Y6CuAg5 [Immm]; DFT (r2SCAN); width of hyperbolic range 0.00 eV; mean interband ε2 from 800 to 2500 nm 28
ScAg8Zn2 [C2/m]; DFT (r2SCAN); width of hyperbolic range 0.00 eV; mean interband ε2 from 800 to 2500 nm 52
Y2Ni4IrGe3 [P-4m2]; DFT (r2SCAN); width of hyperbolic range 0.00 eV; mean interband ε2 from 800 to 2500 nm 34
Y2Ir3PdSi4 [P-4m2]; DFT (r2SCAN); width of hyperbolic range 0.00 eV; mean interband ε2 from 800 to 2500 nm 42
Au2InGa [P21/m]; DFT (r2SCAN); width of hyperbolic range 0.00 eV; mean interband ε2 from 800 to 2500 nm 62
La2NiAl [R3m]; DFT (r2SCAN); width of hyperbolic range 0.00 eV; mean interband ε2 from 800 to 2500 nm 42
Ca2CuN [Cmcm]; DFT (r2SCAN); width of hyperbolic range 0.72 eV; mean interband ε2 from 800 to 2500 nm 9.0
La4IrGa3 [Pmm2]; DFT (r2SCAN); width of hyperbolic range 0.00 eV; mean interband ε2 from 800 to 2500 nm 39
Zr2ZnGa9 [P4/mmm]; DFT (r2SCAN); width of hyperbolic range 0.00 eV; mean interband ε2 from 800 to 2500 nm 68
Ca3AuGa3 [C2/m]; DFT (r2SCAN); width of hyperbolic range 0.00 eV; mean interband ε2 from 800 to 2500 nm 29
Zr4IrPd [P4/mcc]; DFT (r2SCAN); width of hyperbolic range 0.00 eV; mean interband ε2 from 800 to 2500 nm 58
V2Co3Ni3 [Pmmm]; DFT (r2SCAN); width of hyperbolic range 0.00 eV; mean interband ε2 from 800 to 2500 nm 51
Y6Ga2Al [Immm]; DFT (r2SCAN); width of hyperbolic range 0.00 eV; mean interband ε2 from 800 to 2500 nm 35
MgZnAl [Pnma]; DFT (r2SCAN); width of hyperbolic range 0.00 eV; mean interband ε2 from 800 to 2500 nm 60
La3Pt4Si2 [C2/m]; DFT (r2SCAN); width of hyperbolic range 0.00 eV; mean interband ε2 from 800 to 2500 nm 41
MgIr2In2 [Immm]; DFT (r2SCAN); width of hyperbolic range 0.00 eV; mean interband ε2 from 800 to 2500 nm 25
TiTa2Pt [Ama2]; DFT (r2SCAN); width of hyperbolic range 0.00 eV; mean interband ε2 from 800 to 2500 nm 54
Ag5ZnAl2 [Pbam]; DFT (r2SCAN); width of hyperbolic range 0.00 eV; mean interband ε2 from 800 to 2500 nm 21
Ni2SnSe3 [R-3m]; r2SCAN+rVV10; width of hyperbolic range 0.00 eV; mean interband ε2 from 800 to 2500 nm 29
Ba5Pd2Zn5 [C2/m]; DFT (r2SCAN); width of hyperbolic range 0.00 eV; mean interband ε2 from 800 to 2500 nm 33
Nb14RuPd [Cmmm]; DFT (r2SCAN); width of hyperbolic range 0.00 eV; mean interband ε2 from 800 to 2500 nm 63
BaAgBi2 [P4/nmm]; r2SCAN+rVV10; width of hyperbolic range 0.43 eV; mean interband ε2 from 800 to 2500 nm 14
Y3Rh7Pd2 [R-3m]; DFT (r2SCAN); width of hyperbolic range 0.00 eV; mean interband ε2 from 800 to 2500 nm 62
Y8ZnSe4S3 [R-3m]; DFT (r2SCAN); width of hyperbolic range 0.00 eV; mean interband ε2 from 800 to 2500 nm 25
LaAu4Ga [Cmcm]; DFT (r2SCAN); width of hyperbolic range 0.00 eV; mean interband ε2 from 800 to 2500 nm 48
La2Pd4CuAl3 [P-4m2]; DFT (r2SCAN); width of hyperbolic range 0.00 eV; mean interband ε2 from 800 to 2500 nm 37
Ta4Mo5 [I4/mmm]; DFT (r2SCAN); width of hyperbolic range 0.00 eV; mean interband ε2 from 800 to 2500 nm 47
BaRuSnP [P4/nmm]; r2SCAN+rVV10; width of hyperbolic range 0.28 eV; mean interband ε2 from 800 to 2500 nm 14
Ca2Pd3PtGe4 [P-4m2]; DFT (r2SCAN); width of hyperbolic range 0.00 eV; mean interband ε2 from 800 to 2500 nm 40
Cu2InGe [P21/m]; DFT (r2SCAN); width of hyperbolic range 0.00 eV; mean interband ε2 from 800 to 2500 nm 43
Cu3Au3Al2 [Pmmm]; DFT (r2SCAN); width of hyperbolic range 0.00 eV; mean interband ε2 from 800 to 2500 nm 15
La5MgAl3 [P63/mcm]; DFT (r2SCAN); width of hyperbolic range 0.00 eV; mean interband ε2 from 800 to 2500 nm 42